First-principles data

regular Si atom (as a self-trapping site) near the interface of nitrided SiO2 on Si(001), site in the amorphous SiO₂ film, 2.8 Å off interface 1, bonds to 2 nitrogen and 2 oxygen; r2SCAN (remark: one site in one model; shallow levels aren't counted); q for all EF within the Si band gap: 0.00 e
a-TiSi₂O₆, one triplet O2 molecule; rev-vdW-DF2 on r²SCAN+rVV10 geometries (remark: not checked against measurements; a learned potential made the glass; the search can miss sites where the gas takes an electron or reacts); E_sol (most stable site, vs. free gas, < 0 if bound, median of 5 cells): -0.27 eV
clean GaP(110), etch step (*Cl)(*PCl)GaCl2 → the surface without it + GaCl3(g) (GaCl3 leaving; once the site has reacted with 3 Cl2), 1.25 nm² slab cell; HSE06-D3(BJ)//r²SCAN+rVV10 (remark: not checked against measurements); reaction energy including product desorption: 1.47 eV
clean GaN(101̄0) surface, ordered monolayer of the phosphonic acid C4H11O3P (R-PO(OH)2 → RPO3H* + H*, R = butyl, H* on a surface anion), 3.04 molecules/nm², 1 per cell; BEEF-vdW on rev-vdW-DF2 geometries (remark: this kind of calculation missed its lab check; such changes were mostly too negative; protons moved, so the layer isn't quite the equation's product); vacuum level shift ΔE_vac on coating, excluding band bending: 0.62 eV
reaction Al(N(CH3)2)I2* → AlI2* + N(CH3)2* on Al/Cu-terminated θ-CuAl2(101); RPBE//rev-vdW-DF2; transition-state energy relative to the adsorbed reactant: 0.53 eV; apparent activation energy relative to the gas-phase reactant: -0.42 eV
dissociation of adsorbed CH₃CH₂I into adsorbed C₂H₅ and I on Mo(110) with 1.7 preadsorbed ethylbenzene molecules per nm², 1.75 nm² cell, PhEt: ethylbenzene; optB88-vdW//rev-vdW-DF2 (remark: the same calculation in rev-vdW-DF2 missed its lab check on clean surfaces' barriers; a structure isn't fully relaxed; the search may have missed a lower arrangement of the layer); transition-state energy relative to the adsorbed reactant: 0.26 eV; transition-state energy relative to the separately adsorbed products: 2.20 eV
MgO (space group Fm-3m), Co on Mg's site, net spin 2 μB at charge +1 and 3 μB at charge 0, in a metastable form at charge +1; DD-r²SCAN + one-dimensional multiphonon theory with HSE06 coupling (remark: a lower electronic state was found; the carrier changes its orbital on the way; from an extrapolated curve; other routes probably dominate; such values missed their lab check badly, and real capture can be far faster); hole-capture cross section of the 0 charge state at 300 K, direct multiphonon process: 1.8e-19 cm²
monoclinic HfO₂ (space group No. 14), W substitutional on Hf next to a S substitutional on O, lowest-energy structure taken separately for each charge; r2SCAN (remark: its two charges lie on unlike sites or axes; not checked against measurements); (2+/+) charge transition level above the VBM: 2.19 eV; pressure coefficient of ε(+2/+1) − EV: 72 meV/GPa; pressure derivative of the (+2/+1) level depth below the conduction-band minimum: -67 meV/GPa
excess oxygen atom in a-NbN, single amorphous cell, rate-limiting saddle of the minimum-barrier percolation path, nearby Nb at 1.97, 2.06, 2.10 and 2.35 Å, without ZPE correction; RPBE on rescaled r²SCAN geometries (remark: not checked against measurements; a most stable site has a host atom moved to another place, and a lower one may have been missed; for H in metallic glasses such barriers are mostly above the measured ones; a learned potential made the glass); activation barrier for diffusion: 2.58 eV
amorphous InGaZn₄O₇ with an amorphous HfO₂ overlayer, O atom (bonded to 1 Ga at 1.83 Å and 2 Hf at 2.16 to 2.25 Å; 3.1 Å from the defect's centre; 0.8 Å into the amorphous HfO2 from the interface) at In on Hf's site (charge -1; 0.6 Å into the amorphous HfO2 from the interface) in a stack; r²SCAN ΔSCF on HSE06 geometries (remark: atoms' shifts narrowly missed their lab check; one small model of the interface); O 1s BE shift (reference: mean peak position inside the amorphous HfO₂, defect absent): 0.09 eV
initially bare TiN(100), after adsorbing 5.6 I per nm², 0.71 nm² cell; r²SCAN+rVV10 (remark: from a provisional projection); baseline mean ICOHP per surviving Ti–N back bond, prior to modification, surface Ti that goes on to bond 1 added I: -3.52 eV; bond-averaged ICOHP for intact back bonds from surface Ti with 1 added I to neighboring N, after modification: -3.12 eV
zircon (ZrSiO₄), H interstitial defect next to a P substitutional on Si, net charge 0 e; r2SCAN (remark: such values missed their lab check); initial-state O 1s core-level binding-energy shift relative to the perfect crystal (single atom 3.7 Å from the defect center, lower value of the 2 inequivalent sites at that distance): -0.07 eV; initial-state O 1s core-level binding energy shift relative to the pristine crystal for an atom 3.7 Å from the defect center (higher value of 2 inequivalent site types at that distance): 0.03 eV; initial-state shift in O 1s core-electron binding energy (ΔCEBE) from its perfect-crystal value, for a single atom 3.8 Å from the defect center: -0.06 eV; initial-state shift in O 1s core-electron binding energy (ΔCEBE) from its perfect-crystal value, for a single atom 4.0 Å from the defect center: -0.13 eV